Computed values

Crystal & Case & Theory & Hirshfeld spin population on the trimethylsiloxo ligand \\
\hline
gaseous SiF3(OSiMe3)⁺ & doublet, cation of: trifluoro(trimethylsiloxy)silane & ωB97X-D3(BJ) & 1 \\
gaseous GaH2(OSiMe3)⁻ & doublet, anion of: dihydrido(trimethylsiloxo)gallium & ωB97X-D3(BJ) & 0.09 \\